DFT results

1. titanium monocarbide in Fm-3m, solute Ga atoms, rich limits from the elemental reference phases or the onset of spontaneous vacancy formation, neglecting secondary compound phases: r²SCAN (remark: this method missed its lab check) equilibrium activation energy of diffusion by C vacancies, from its most stable site (Ti-rich) 2.61 eV, equilibrium activation energy of diffusion by C vacancies, from its most stable site (C-rich) 3.70 eV